Computed values

* monoclinic BrEuHO [C2/m]: r²SCAN (remark: without LO-TO splitting) highest phonon wavenumber at q = 0 (without LO–TO splitting) 3765 cm^-1